First-principles data

Y6ScInN8 (C2/m) | SevenNet-0 (machine-learned potential) | modulus of rigidity (Hill average): 82.54 GPa | Hill Young's modulus E_H: 210.6 GPa | VRH Poisson's ratio: 0.276 | longitudinal wave speed c_L in a polycrystal: 6.742 km/s | S-wave velocity of the polycrystalline material: 3.750 km/s | Θ_D (elastic): 513.0 K